A 2D slab of SrH2S2 was studied in LDA, where its theoretical E_g (direct) equals 3.739 eV.
Within HISS, a 2D slab of boron monoselenide (BSe) (bilayer, one layer rotated by 180°, Se at the hollow site) is found to have a theoretical E_g (direct) of 4.487 eV.